DFT results

Compound	Space group	System	Theory	Result
Ti4CoAg	P4/mmm	-	MACE-MPA-0 (machine-learned potential)	second-order elastic constant C44 73.13 GPa; Hill-averaged Poisson ratio 0.335; longitudinal sound velocity vl (polycrystalline) 5.825 km/s; transverse wave speed cT in a polycrystalline solid 2.900 km/s; Debye temperature ΘD from the average sound velocity 385.8 K
Sc5Hf3C8	R-3m	-	SevenNet-l3i5 (machine-learned potential)	second-order elastic constant C44 132.0 GPa; Hill-averaged Poisson ratio 0.209; longitudinal sound velocity vl (polycrystalline) 7.017 km/s; transverse wave speed cT in a polycrystalline solid 4.258 km/s; Debye temperature ΘD from the average sound velocity 600.1 K
Li4WO5	I4	-	GGA-PBEsol	second-order elastic constant C44 89.32 GPa; Hill-averaged Poisson ratio 0.175; longitudinal sound velocity vl (polycrystalline) 5.302 km/s; transverse wave speed cT in a polycrystalline solid 3.329 km/s; Debye temperature ΘD from the average sound velocity 528.6 K
Cu2CoPbSe4	I-42m	-	PET-OMat-S (machine-learned potential)	second-order elastic constant C44 16.37 GPa; Hill-averaged Poisson ratio 0.394; longitudinal sound velocity vl (polycrystalline) 3.386 km/s; transverse wave speed cT in a polycrystalline solid 1.414 km/s; Debye temperature ΘD from the average sound velocity 166.0 K
ZrNb3Co	R3m	-	PET-OMat-S (machine-learned potential)	second-order elastic constant C44 44.11 GPa; Hill-averaged Poisson ratio 0.378; longitudinal sound velocity vl (polycrystalline) 4.955 km/s; transverse wave speed cT in a polycrystalline solid 2.194 km/s; Debye temperature ΘD from the average sound velocity 284.7 K
Fe3CoPdCu	P3m1	-	EAM (force field)	second-order elastic constant C44 51.02 GPa; Hill-averaged Poisson ratio 0.348; longitudinal sound velocity vl (polycrystalline) 5.178 km/s; transverse wave speed cT in a polycrystalline solid 2.498 km/s; Debye temperature ΘD from the average sound velocity 363.2 K
LuZr8	P6/mmm	-	MACE-MPA-0 (machine-learned potential)	second-order elastic constant C44 33.99 GPa; Hill-averaged Poisson ratio 0.305; longitudinal sound velocity vl (polycrystalline) 4.563 km/s; transverse wave speed cT in a polycrystalline solid 2.416 km/s; Debye temperature ΘD from the average sound velocity 280.4 K
Sn6Ge5Si	P3m1	-	SevenNet-l3i5 (machine-learned potential)	second-order elastic constant C44 15.21 GPa; Hill-averaged Poisson ratio 0.347; HV (empirical estimate) 2.417 GPa; longitudinal sound velocity vl (polycrystalline) 3.628 km/s; transverse wave speed cT in a polycrystalline solid 1.756 km/s; Debye temperature ΘD from the average sound velocity 190.3 K
Hg2Mg2SSe3	P3m1	-	PET-OMAD-S (machine-learned potential)	second-order elastic constant C44 10.63 GPa; Hill-averaged Poisson ratio 0.381; longitudinal sound velocity vl (polycrystalline) 3.436 km/s; transverse wave speed cT in a polycrystalline solid 1.505 km/s; Debye temperature ΘD from the average sound velocity 169.7 K
Sc4AuAg2Al	R-3m	lattice fixed to that of Sc4AuAg2In	PET-OMAD-S (machine-learned potential)	second-order elastic constant C44 28.58 GPa; Hill-averaged Poisson ratio 0.324; longitudinal sound velocity vl (polycrystalline) 4.304 km/s; transverse wave speed cT in a polycrystalline solid 2.195 km/s; Debye temperature ΘD from the average sound velocity 270.9 K
Os4IrCoSi2	P-4m2	-	PET-OMat-S (machine-learned potential)	second-order elastic constant C44 109.7 GPa; Hill-averaged Poisson ratio 0.352; longitudinal sound velocity vl (polycrystalline) 5.089 km/s; transverse wave speed cT in a polycrystalline solid 2.429 km/s; Debye temperature ΘD from the average sound velocity 342.0 K
IrCoNi4Al6	I4mm	-	PET-OMat-S (machine-learned potential)	second-order elastic constant C44 120.7 GPa; Hill-averaged Poisson ratio 0.326; longitudinal sound velocity vl (polycrystalline) 5.946 km/s; transverse wave speed cT in a polycrystalline solid 3.020 km/s; Debye temperature ΘD from the average sound velocity 436.3 K